{"compound": "LiBF4", "space_group": "Cc", "method": "r²SCAN", "D_calc [g cm⁻³]": 1.74, "decomposition energy ΔE_d (compound minus competing phases) [meV/atom]": 9, "cohesive energy E_c [eV/atom]": 5.04, "measured": "LiBF4 (P3121): density 1.967 g/cm³"}
{"compound": "Fe5Ir3", "space_group": "Im-3m", "method": "GGA-PBE", "theoretical band gap [eV]": 0.0}
{"compound": "ScRe2", "space_group": "Fd-3m", "method": "r²SCAN", "D_calc [g cm⁻³]": 13.45, "decomposition energy ΔE_d (compound minus competing phases) [meV/atom]": 33, "cohesive energy E_c [eV/atom]": 6.72, "DOS at the Fermi level [per eV per atom]": 0.62}
{"compound": "Lu2AgNbO6", "space_group": "Pnnm", "method": "HSE06", "E_f [eV/atom]": -2.8}
{"compound": "Cs2NiPdF6", "space_group": "P4/mmm", "system": "transition: Néel", "method": "r2SCAN+U linear response, Monte Carlo", "AFM transition temperature T_N from linear-response J_ij [K]": 467}
{"compound": "TaMnSi", "space_group": "Pnma", "method": "GGA-PBE", "E_f [eV/atom]": -0.6}
{"compound": "Li2AgB2", "space_group": "P-6m2", "method": "r²SCAN", "volume [Å^3/atom]": 12}
{"compound": "CuMnSeI", "space_group": "P3m1", "method": "r2SCAN+rVV10", "E_f [eV/atom]": -0.5}